{"compound": "orthorhombic Rb-Ba-Cd-Bi compound Rb2BaCdBi2", "space_group": "Pmc21, #26", "method": "r²SCAN+rVV10", "mean atomic volume [Å^3/atom]": 38.8}
{"compound": "tetragonal strontium gold sulfide SrAu2S4", "space_group": "I41/a, #88", "method": "r²SCAN", "mean atomic volume [Å^3/atom]": 22.7}
{"compound": "monoclinic V-Rh-Cu compound V2Rh3Cu", "space_group": "P2/m, #10", "method": "r²SCAN", "mean atomic volume [Å^3/atom]": 13.3}
{"compound": "La2Co2Cu", "space_group": "Immm", "method": "r²SCAN", "mean atomic volume [Å^3/atom]": 20.0}
{"compound": "τ-Ni20AlB14", "method": "r²SCAN", "mean atomic volume [Å^3/atom]": 8.5}
{"compound": "orthorhombic cesium lithium neptunium selenide CsLiNp2Se4", "space_group": "Cmcm, #63", "method": "r²SCAN+rVV10", "mean atomic volume [Å^3/atom]": 29.3}
{"compound": "monoclinic zinc tungsten molybdenum oxide Zn2WMoO6", "space_group": "P21/c, #14", "method": "r²SCAN+U", "mean atomic volume [Å^3/atom]": 10.8}
{"compound": "rhombohedral radium osmium oxide Ra3Os2O9", "space_group": "R-3m, #166", "method": "r²SCAN", "mean atomic volume [Å^3/atom]": 14.8}
{"compound": "tetragonal CmFeAsO", "space_group": "P4/nmm, #129", "method": "r²SCAN", "mean atomic volume [Å^3/atom]": 17.0}
{"compound": "monoclinic PbFeP2O7", "space_group": "P21/c, #14", "method": "r²SCAN+U", "mean atomic volume [Å^3/atom]": 13.1}
{"compound": "trigonal La3GeS2", "space_group": "P-3m1, #164", "method": "r²SCAN+rVV10", "mean atomic volume [Å^3/atom]": 27.3}
{"compound": "IrZn2", "space_group": "P4/mmm", "method": "r²SCAN", "mean atomic volume [Å^3/atom]": 16.7}
{"compound": "orthorhombic Sc-Mg-Al compound ScMgAl2", "space_group": "Cmcm, #63", "method": "r²SCAN", "mean atomic volume [Å^3/atom]": 18.6}
{"compound": "monoclinic Cu-Ag-Au compound Cu2Ag3Au8", "space_group": "P2/m, #10", "method": "r²SCAN", "mean atomic volume [Å^3/atom]": 17.0}
{"compound": "rhombohedral Sc-Pt-Au compound Sc4Pt2Au", "space_group": "R-3m, #166", "method": "r²SCAN", "mean atomic volume [Å^3/atom]": 20.0}
{"compound": "orthorhombic CaRu2CP", "space_group": "Cmcm, #63", "method": "r²SCAN", "mean atomic volume [Å^3/atom]": 14.7}
{"compound": "tetragonal La-Ni-In-Sn compound La2Ni3InSn4", "space_group": "P-4m2, #115", "method": "r²SCAN", "mean atomic volume [Å^3/atom]": 21.8}
{"compound": "GaAsO4·H2O", "space_group": "C2/c", "method": "r²SCAN", "mean atomic volume [Å^3/atom]": 10.1}
{"compound": "trigonal magnesium indium uranium chloride MgInUCl6", "space_group": "P-31c, #163", "method": "r²SCAN+U", "mean atomic volume [Å^3/atom]": 31.3}
{"compound": "monoclinic Mg-Ag-Bi compound Mg3AgBi", "space_group": "P21/m, #11", "method": "r²SCAN", "mean atomic volume [Å^3/atom]": 23.5}
{"compound": "trigonal Ba-Pt-Cu compound Ba6PtCu", "space_group": "P-31c, #163", "method": "r²SCAN", "mean atomic volume [Å^3/atom]": 51.3}
{"compound": "OsBrCl3", "space_group": "P21/c", "method": "r²SCAN+rVV10", "mean atomic volume [Å^3/atom]": 25.1}
{"compound": "Y3CS2", "space_group": "Immm", "method": "r²SCAN", "mean atomic volume [Å^3/atom]": 19.8}
{"compound": "SrAu2P", "space_group": "I-4m2", "method": "r²SCAN", "mean atomic volume [Å^3/atom]": 23.0}